First-principles data

Q: What does DFT-PBEsol give for a neutral magnesium-site vacancy (V_Mg) in MgZnSi₂O₆ (space group R3) (supercell size: 40 atoms)?
A: The average displacement of first-nearest-neighbor atoms away from the defect site is 0.064 Å and the maximum host-atom displacement is 0.241 Å.

Q: What does DFT-PBE give for a neutral Pt-on-Ti antisite in TiPtSi (space group I-4m2) (under -0.8% of biaxial strain in the (001) plane (on the ordered crystal's own axes), 24-atom cell)?
A: The average displacement of first-nearest-neighbor atoms away from the defect site is 0.060 Å and the maximum host-atom displacement is 0.066 Å.

Task: estimate the rev-vdW-DF2 result for neutral antisite sulfur on the platinum sublattice (S_Pt) in SnPtS₄ (space group P3m1) (supercell size: 24 atoms).
Answer: average displacement of first-nearest-neighbor atoms away from the defect site 0.083 Å and maximum host-atom displacement 0.111 Å

Q: What does DFT (r2SCAN) give for neutral antisite palladium on the selenium sublattice (Pd_Se) in cubic PdSe₂ (supercell size: 24 atoms)?
A: The average displacement of first-nearest-neighbor atoms away from the defect site is 0.040 Å and the maximum host-atom displacement is 0.154 Å.

Q: What does DFT-PBE give for a neutral copper-site vacancy (V_Cu) in CuP₂ (space group P2₁/c) (supercell size: 24 atoms)?
A: The average displacement of first-nearest-neighbor atoms away from the defect site is -0.015 Å and the maximum host-atom displacement is 0.199 Å.

Q: What does DFT (r2SCAN) give for a neutral nitrogen-site vacancy (V_N) in PaN (space group Fm-3m) (supercell size: 32 atoms)?
A: The average displacement of first-nearest-neighbor atoms away from the defect site is 0.010 Å and the maximum host-atom displacement is 0.010 Å.

Q: What does DFT-PBEsol give for a neutral aluminum-site vacancy (V_Al) in 2H-AlP (supercell size: 48 atoms)?
A: The average displacement of first-nearest-neighbor atoms away from the defect site is -0.118 Å and the maximum host-atom displacement is 0.133 Å.

Q: What does rev-vdW-DF2 give for neutral antisite tellurium on the tin sublattice (Te_Sn) in SnSb₂Te₄ (space group R-3m) (supercell size: 28 atoms)?
A: The average displacement of first-nearest-neighbor atoms away from the defect site is 0.048 Å and the maximum host-atom displacement is 0.122 Å.

Task: estimate the DFT-PBE result for neutral antisite aluminum on the copper sublattice (Al_Cu) in Cu₂Al₃ (space group P-3m1) (supercell size: 30 atoms).
Answer: average displacement of first-nearest-neighbor atoms away from the defect site 0.050 Å and maximum host-atom displacement 0.136 Å

Task: estimate the DFT-PBEsol result for a neutral Ge vacancy in Ti5Ge3 (space group P63/mcm) (32-atom cell).
Answer: average displacement of first-nearest-neighbor atoms away from the defect site -0.019 Å and maximum host-atom displacement 0.167 Å

Q: What does DFT-PBE give for a neutral As-on-In antisite in In4As3P (space group P-43m) (32-atom cell)?
A: The average displacement of first-nearest-neighbor atoms away from the defect site is -0.027 Å and the maximum host-atom displacement is 0.046 Å.

Q: What does PBE+D3(BJ) give for neutral antisite tin on the titanium sublattice (Sn_Ti) in TiSn₂Se₆ (space group P-3m1) (supercell size: 36 atoms)?
A: The average displacement of first-nearest-neighbor atoms away from the defect site is 0.129 Å and the maximum host-atom displacement is 0.133 Å.